Calculated properties

1. CsTiI3 [P63/mmc], +2% biaxial strain in the (10-10) plane, other dimensions held: MS-PBEl electronic density of states near the Fermi level (within about 0.2 eV) 0.878 states/eV per atom, spin polarization near the Fermi level 100 %, maximum local spin moment 1.564 μ_B
2. Ba₂Ga₃Ge [Imm2], on the lattice of Ba2Si3Ge: MS-B86bl electronic density of states near the Fermi level (within about 0.2 eV) 0.626 states/eV per atom
3. CoRh₂Pd₂ [I4/mmm]: PBEsol electronic density of states near the Fermi level (within about 0.2 eV) 1.677 states/eV per atom, spin polarization near the Fermi level 10.71 %, maximum local spin moment 1.561 μ_B
4. Sc₂S [P6₃mc]: MS-B86bl electronic density of states near the Fermi level (within about 0.2 eV) 0.938 states/eV per atom